First-principles data

r2SCAN + spin-orbit coupling run on In5GaS7 (P21/m) finished: r2SCAN gap with SOC = 0.76 eV
r2SCAN + spin-orbit coupling run on Sn2Se3S (Pmn21) finished: r2SCAN gap with SOC = 0.84 eV
r2SCAN + spin-orbit coupling run on BaFr6F8 (Fm-3m) finished: r2SCAN gap with SOC = 5.06 eV
r2SCAN + spin-orbit coupling run on TaBaF7 (P21/c) finished: r2SCAN gap with SOC = 5.23 eV
r2SCAN + spin-orbit coupling run on C16H17NO5 (P-1) finished: r2SCAN gap with SOC = 2.73 eV
r2SCAN + spin-orbit coupling run on BeZnSe2 (P-4m2) finished: r2SCAN gap with SOC = 2.89 eV
r2SCAN + spin-orbit coupling run on C8H10Cl2N6Zn (C2/c) finished: r2SCAN gap with SOC = 2.32 eV
r2SCAN + spin-orbit coupling run on Sn3PS4F3 (R3) finished: r2SCAN gap with SOC = 2.53 eV
r2SCAN + spin-orbit coupling run on SrSc2Te4 (Pnma) finished: r2SCAN gap with SOC = 0.51 eV
r2SCAN + spin-orbit coupling run on Np3AgTl2O12 (R-3m) finished: r2SCAN gap with SOC = 0.59 eV
r2SCAN + spin-orbit coupling run on AgCaF3 (Pnma) finished: r2SCAN gap with SOC = 2.64 eV
r2SCAN + spin-orbit coupling run on Ba5Sb2O11 (C2/c) finished: r2SCAN gap with SOC = 3.57 eV